{"compound": "ilmenite-type ZnMnO3", "method": "SevenNet-l3i5 (machine-learned potential)", "lowest optical phonon at the zone centre (negative if imaginary) [cm⁻¹]": 120.7}
{"compound": "scheelite zirconium germanate", "system": "-0.75% biaxial strain in the (001) plane", "method": "PBEsol", "lowest optical phonon at the zone centre (negative if imaginary) [cm⁻¹]": 158.7}
{"compound": "VO", "space_group": "P4/nmm", "method": "PBEsol", "lowest optical phonon at the zone centre (negative if imaginary) [cm⁻¹]": 173.4}
{"compound": "Rb2PtF4Cl2", "space_group": "I4/mmm", "method": "r2SCAN", "lowest optical phonon at the zone centre (negative if imaginary) [cm⁻¹]": -35.23, "mean electronic relative permittivity": 2.684, "long-wavelength refractive index (mean over directions)": 1.638, "birefringence (extraordinary less ordinary index)": 0.193}
{"compound": "LiZn2InSe4", "space_group": "I-42m, no. 121", "method": "MACE-MPA-0 (machine-learned potential)", "lowest optical phonon at the zone centre (negative if imaginary) [cm⁻¹]": 63.83}
{"compound": "Cd2ZrO4", "space_group": "Imma, no. 74", "system": "on the lattice of Mg2ZrO4", "method": "PBEsol", "lowest optical phonon at the zone centre (negative if imaginary) [cm⁻¹]": -73.67, "mean electronic relative permittivity": 4.806, "long-wavelength refractive index (mean over directions)": 2.192}
{"compound": "SnAuAgIn", "space_group": "I-4m2", "method": "r2SCAN", "lowest optical phonon at the zone centre (negative if imaginary) [cm⁻¹]": 39.81}
{"compound": "ScPdAgZn", "space_group": "F-43m, no. 216", "method": "MACE-MPA-0 (machine-learned potential)", "lowest optical phonon at the zone centre (negative if imaginary) [cm⁻¹]": 85.67}